First-principles data

At the RPBE//rev-vdW-DF2 level, Ti(CH3)Cl3 adsorbed on Si-terminated C54-TiSi2(111) precovered with 3.7 N(CH3)2 per nm² (1.36 nm² cell) (remark: the same calculation in rev-vdW-DF2 missed its lab check on clean surfaces) shows an adsorption energy (negative if bound) of 0.06 eV.
At the optB88-vdW//rev-vdW-DF2 level, SiH3Cl adsorbed on Ru/Si-terminated CsCl-type RuSi(110) precovered with 7.2 Cl per nm² (0.97 nm² cell) (remark: the same calculation in rev-vdW-DF2 missed its lab check on clean surfaces; the layer rearranges into a higher form than its reference, and a lower one may exist) shows an adsorption energy (negative if bound) of -0.74 eV.